Calculated properties

1. PbTiO3 [P4mm]: LDA (remark: doubtful: it includes the strain energy of another functional's geometry) total-energy difference E − E_Pm-3m -11.21 meV/atom
2. ilmenite-type NaNbO3 [R-3]: PBEsol total-energy difference E − E_Pm-3m -27.70 meV/atom